Y2In2SeS5 in Cm, #8
functional: rev-vdW-DF2
energy of mixing from YInSe3 and YInS3 in the P3m1 structure: 16.43 meV/atom